First-principles data

Compound, Symmetry, Case, Functional, Result
GeSc5Te4, I4/m, (001) surface, DFT (PBEsol), workfunction 3.58 eV
Zn11SnMo12O48, C2, -, r2SCANh, heat of formation -1.95 eV per atom
O9Ti8, C2/m, (110) surface, r2SCAN meta-GGA, workfunction 1.68 eV
GeSe3, P21/m, -, r2SCAN+rVV10, mean atomic volume 25.5 Å³ per atom
CuInSiTe4, I-4, -, HSE06+D3, mean atomic volume 28.5 Å³ per atom
ordered In0.2Al0.8Sb, I-4, "(120) surface, slab: large", RPBE, RPBE-calculated hydrogen adsorption energy ΔE_H* 0.63 eV
Cd5Hg7, C2/m, -, r2SCAN meta-GGA, heat of formation 0.01 eV per atom
Br16Ca5HgPb2, Cm, without spin polarization, HSEsol, heat of formation -1.70 eV per atom
BaPtSb, P-6m2, -, r2SCAN meta-GGA, mean atomic volume 29.9 Å³ per atom
GeSe4Sr2, Ama2, -, r2SCAN meta-GGA, heat of formation -1.51 eV per atom
Hg8Cd7SnO16, C2/m, -, HSE06 hybrid DFT, heat of formation -0.72 eV per atom
Ca3Ni4Ge4, I-43m, -, r2SCAN meta-GGA, crystal density 5.53 g cm⁻³; E_hull (compound itself excluded from the hull) -1 meV/atom; cohesive energy (E_coh) 4.24 eV per atom; N(E_F) 0.69 per eV per atom